Calculated properties

formula; space group; theory; mean interband ε2 from 800 to 2500 nm
ScNi5In7; Imm2; r2SCAN; 42
Co2GeAs; P21/c; r2SCAN; 21
Zr3MoRh2; P4/mmm; r2SCAN; 48
GdGa; Cmcm; r2SCAN; 18
Pd8Al2Ge; C2/m; r2SCAN; 37
Nb4In2CN; P-3m1; r2SCAN; 34
Zr5Al2Sb; I4/mcm; r2SCAN; 35
Hf4GeC3; P63/mmc; r2SCAN; 21